DFT results

formula & case & functional & computed widest gap near the Fermi level [eV] & computed gap between filled and empty levels [eV] & measured \\
\hline
hydrophilite (calcium dichloride) & Sb on the Ca site, doped with 25% antimony & r2SCAN & 1.961 & 1.132 & undoped CaCl2 (Pnnm): band gap 10.5 eV (single crystal, XPS and quantum yield) \\
zinc blende boron monophosphide & - & PBE0 & 2.682 & 2.682 & band gap 2.0 eV (zinc blende) \\